Relaxed structures from a DFT study of Cd on Ge's site in Ge (Fd-3m); at the measured lattice

They can include metastable forms, forms that only their symmetry keeps from distorting, and reference structures, such as a clean host or a free molecule. Many lattices were held, and may come from another functional. Learned potentials proposed many of the starting structures, and made any amorphous part.

A supercell with the defect (1 Cd and 215 Ge atoms, charge -1, net moment 1 μB), relaxed in HSE06:
216
Lattice="-16.9712 0.0001 0 -0.0001 16.9732 0 0 0 -16.9735" pbc="T T T"
Ge -16.264 0.709 -16.263
Ge -10.61 0.706 -16.265
Ge -4.952 0.708 -16.262
Ge -13.439 3.538 -16.269
Ge -7.778 3.534 -16.261
Ge -16.274 6.357 -16.276
Ge -10.601 6.361 -16.264
Ge -13.426 9.19 -16.258
Ge -7.776 9.194 -16.263
Ge -2.129 9.183 -16.276
Ge -16.268 12.03 -16.26
Ge -10.61 12.02 -16.267
Ge -4.948 12.019 -16.27
Ge -13.439 14.848 -16.267
Ge -7.78 14.848 -16.265
Ge -2.126 14.857 -16.264
Ge -2.117 3.511 -16.243
Ge -4.975 6.369 -16.243
Ge -12.024 2.123 -14.855
Ge -3.538 4.948 -14.856
Ge -14.854 4.954 -14.857
Ge -0.708 7.778 -14.86
Ge -14.856 10.602 -14.858
Ge -9.194 10.607 -14.855
Ge -3.533 10.604 -14.857
Ge -12.026 13.433 -14.856
Ge -6.362 13.435 -14.856
Ge -14.851 16.265 -14.855
Ge -9.193 16.266 -14.853
Ge -6.359 2.126 -14.848
Ge -0.707 2.108 -14.837
Ge -9.188 4.947 -14.847
Ge -12.013 7.773 -14.845
Ge -6.378 7.779 -14.837
Ge -0.712 13.445 -14.846
Ge -3.539 16.271 -14.846
Ge -13.436 0.706 -13.439
Ge -7.777 0.709 -13.436
Ge -2.123 0.704 -13.428
Ge -16.266 3.535 -13.436
Ge -10.608 3.533 -13.436
Ge -4.946 3.539 -13.431
Ge -13.44 6.36 -13.434
Ge -7.781 6.363 -13.428
Ge -2.124 6.363 -13.441
Ge -16.27 9.188 -13.436
Ge -10.604 9.196 -13.431
Ge -4.951 9.192 -13.436
Ge -13.44 12.018 -13.441
Ge -7.78 12.022 -13.439
Ge -2.126 12.019 -13.435
Ge -10.61 14.849 -13.439
Ge -4.953 14.85 -13.436
Ge -16.262 14.854 -13.431
Ge -14.847 2.123 -12.025
Ge -9.189 2.124 -12.021
Ge -3.534 2.127 -12.017
Ge -12.019 4.948 -12.022
Ge -6.359 4.952 -12.018
Ge -0.705 4.956 -12.022
Ge -14.851 7.778 -12.02
Ge -9.192 7.774 -12.025
Ge -3.531 7.782 -12.022
Ge -12.029 10.605 -12.025
Ge -6.362 10.611 -12.026
Ge -0.708 10.607 -12.02
Ge -14.853 13.429 -12.024
Ge -9.194 13.436 -12.025
Ge -3.538 13.439 -12.023
Ge -12.023 16.265 -12.025
Ge -6.362 16.27 -12.021
Ge -0.713 16.267 -12.025
Ge -16.262 0.701 -10.614
Ge -10.606 0.707 -10.608
Ge -4.949 0.713 -10.604
Ge -13.435 3.535 -10.607
Ge -7.772 3.537 -10.604
Ge -2.12 3.541 -10.601
Ge -16.265 6.365 -10.6
Ge -10.599 6.363 -10.613
Ge -4.945 6.367 -10.601
Ge -13.44 9.192 -10.602
Ge -7.784 9.196 -10.614
Ge -2.122 9.193 -10.6
Ge -16.266 12.018 -10.602
Ge -10.614 12.022 -10.612
Ge -4.952 12.023 -10.608
Ge -13.437 14.844 -10.611
Ge -7.779 14.852 -10.608
Ge -2.123 14.859 -10.613
Ge -12.018 2.124 -9.194
Ge -6.359 2.127 -9.191
Ge -0.705 2.117 -9.2
Ge -14.844 4.95 -9.19
Ge -9.185 4.952 -9.193
Ge -3.524 4.962 -9.179
Ge -12.003 7.78 -9.21
Ge -6.369 7.782 -9.2
Ge -0.706 7.781 -9.185
Ge -14.855 10.603 -9.186
Ge -9.195 10.612 -9.2
Ge -3.537 10.615 -9.191
Ge -12.027 13.432 -9.194
Ge -6.362 13.441 -9.195
Ge -0.706 13.455 -9.21
Ge -14.847 16.263 -9.199
Ge -9.191 16.268 -9.194
Ge -3.534 16.274 -9.193
Ge -13.433 0.702 -7.784
Ge -7.774 0.712 -7.779
Ge -2.12 0.713 -7.774
Ge -16.264 3.528 -7.783
Ge -10.599 3.536 -7.78
Ge -4.945 3.542 -7.773
Ge -13.408 6.37 -7.804
Ge -7.773 6.366 -7.774
Ge -2.11 6.377 -7.75
Ge -16.268 9.191 -7.76
Ge -10.605 9.194 -7.782
Ge -4.959 9.194 -7.784
Ge -13.44 12.018 -7.775
Ge -7.784 12.025 -7.785
Ge -2.117 12.05 -7.803
Ge -10.611 14.849 -7.785
Ge -16.264 14.853 -7.781
Ge -4.95 14.86 -7.78
Ge -14.843 2.119 -6.368
Ge -9.185 2.125 -6.366
Ge -3.528 2.132 -6.358
Ge -12.018 4.947 -6.371
Ge -6.354 4.958 -6.358
Ge -0.672 4.955 -6.356
Ge -14.824 7.749 -6.386
Ge -9.189 7.782 -6.365
Ge -3.533 7.815 -6.357
Ge -12.02 10.604 -6.363
Ge -6.367 10.615 -6.369
Ge -0.74 10.631 -6.384
Ge -14.855 13.436 -6.362
Ge -9.192 13.442 -6.371
Ge -3.54 13.44 -6.371
Ge -12.017 16.267 -6.371
Ge -6.361 16.273 -6.366
Ge -0.705 16.269 -6.364
Ge -10.597 0.699 -4.955
Ge -16.175 6.333 -4.962
Ge -10.606 6.361 -4.951
Ge -13.438 9.188 -4.955
Ge -2.154 9.276 -4.96
Ge -16.271 12.019 -4.955
Ge -10.604 12.024 -4.955
Ge -13.435 14.854 -4.955
Ge -7.787 14.862 -4.955
Ge -2.126 14.851 -4.951
Ge -16.264 0.712 -4.948
Ge -4.947 0.715 -4.949
Ge -13.396 3.497 -4.949
Ge -7.771 3.538 -4.949
Ge -2.115 3.557 -4.94
Ge -4.929 6.371 -4.94
Ge -7.773 9.194 -4.948
Ge -4.99 12.061 -4.949
Ge -14.81 4.91 -3.57
Cd -0.715 7.768 -3.551
Ge -3.576 10.648 -3.572
Ge -11.996 2.101 -3.534
Ge -6.373 2.112 -3.534
Ge -0.705 2.13 -3.536
Ge -3.546 4.941 -3.498
Ge -9.186 4.952 -3.536
Ge -12.024 7.777 -3.539
Ge -6.356 7.782 -3.536
Ge -14.83 10.628 -3.538
Ge -9.19 10.611 -3.538
Ge -12.009 13.45 -3.542
Ge -0.709 13.433 -3.54
Ge -6.385 13.462 -3.534
Ge -14.847 16.269 -3.538
Ge -9.191 16.267 -3.537
Ge -3.533 16.272 -3.536
Ge -13.435 0.707 -2.118
Ge -7.784 0.701 -2.12
Ge -2.122 0.716 -2.121
Ge -16.264 3.548 -2.122
Ge -10.601 3.532 -2.12
Ge -4.967 3.518 -2.124
Ge -2.151 6.336 -2.073
Ge -13.436 6.355 -2.126
Ge -7.77 6.364 -2.121
Ge -10.605 9.188 -2.125
Ge -4.938 9.194 -2.122
Ge -16.189 9.266 -2.072
Ge -13.416 12.042 -2.127
Ge -7.778 12.023 -2.118
Ge -2.131 12.021 -2.127
Ge -16.27 14.853 -2.125
Ge -10.601 14.857 -2.121
Ge -4.954 14.858 -2.12
Ge -14.853 2.126 -0.712
Ge -9.188 2.12 -0.702
Ge -3.54 2.125 -0.702
Ge -6.362 4.946 -0.702
Ge -0.743 4.927 -0.692
Ge -12.016 4.951 -0.711
Ge -3.559 7.744 -0.692
Ge -14.842 7.777 -0.704
Ge -9.186 7.778 -0.708
Ge -12.024 10.605 -0.714
Ge -6.36 10.605 -0.712
Ge -0.711 10.615 -0.707
Ge -14.853 13.434 -0.714
Ge -9.195 13.436 -0.708
Ge -3.534 13.441 -0.711
Ge -12.023 16.264 -0.708
Ge -6.366 16.27 -0.702
Ge -0.708 16.272 -0.708
